HISS predicts that near-interfacial V_O defect with one F atom added, a-HfO$_{2}$ on a-InGaZnO$_{4}$ (6.3 Å into the a-InGaZnO$_{4}$ from interface 1) (remark: one site in one model; a nearby site is lower; a lower state of another sort isn't counted; a lower structure may be missing; not checked against measurements) has an E$_{bind}$ of F (isolated-atom reference, positive = stable against loss of the atom), E$_{F}$ at the amorphous InGaZnO$_{4}$ VBM of 2.28 eV and a binding energy of F relative to a free F atom (positive if bound), Fermi level at midgap of amorphous InGaZnO$_{4}$ of 4.06 eV.
DFT-r2SCAN gives an O vacancy with added F near the interface of amorphous Al2O3 on amorphous InGaZn4O7 (0.2 Å into the amorphous InGaZn4O7 from interface 2) (remark: one site in one model; a lower structure may be missing; includes a wider rearrangement of the stack; not checked against measurements) an E$_{bind}$ of F (isolated-atom reference, positive = stable against loss of the atom), E$_{F}$ at the amorphous InGaZn$_{4}$O$_{7}$ VBM of 4.68 eV, a binding energy of F relative to a free F atom (positive if bound), Fermi level at midgap of amorphous InGaZn$_{4}$O$_{7}$ of 5.34 eV and a F binding energy with E$_{F}$ at the conduction band edge of a-InGaZn$_{4}$O$_{7}$ (free-atom reference, positive = bound) of 6.00 eV.
HISS predicts that a Si dangling bond (backed by two Si and one Ge) with added F near the interface of SiO2 on Si0.75Ge0.25(110) strained to Si (0.9 Å from interface 2 on the Si$_{0.75}$Ge$_{0.25}$ side) (remark: one site in one model; the site was built around H, so may be tight; a lower structure may be missing; not checked against measurements) has a dissociation energy for release of a free F atom, defect charge q = 0 in both initial and final states of 5.43 eV, an energy released on binding a free F atom when E$_{F}$ lies at the top of the Si$_{0.75}$Ge$_{0.25}$ valence band of 5.40 eV, an energy released on binding a free F atom with the Fermi level in the middle of the Si$_{0.75}$Ge$_{0.25}$ band gap of 5.43 eV and a F binding energy E$_{b}$ (free-atom reference, positive if bound, E$_{F}$ at the Si$_{0.75}$Ge$_{0.25}$ CBM) of 5.43 eV.
HISS gives near-interfacial V_O defect with one F atom added, a-SiO$_{2}$ on a-InGaZnO$_{4}$ (6.3 Å into the a-InGaZnO$_{4}$ from interface 2) (remark: one site in one model; an unsure charge correction; a lower structure may be missing; not checked against measurements) an E$_{bind}$ of F (isolated-atom reference, positive = stable against loss of the atom), E$_{F}$ at the amorphous InGaZnO$_{4}$ VBM of 1.78 eV, a binding energy of F relative to a free F atom (positive if bound), Fermi level at midgap of amorphous InGaZnO$_{4}$ of 3.55 eV and a F binding energy with E$_{F}$ at the conduction band edge of a-InGaZnO$_{4}$ (free-atom reference, positive = bound) of 5.33 eV.